Simulation summary

PdNi3C (Pm-3m, #221)
functional: DFT-PBEsol
density of states N(E) averaged over approximately EF ± 0.2 eV: 1.249 states/eV per atom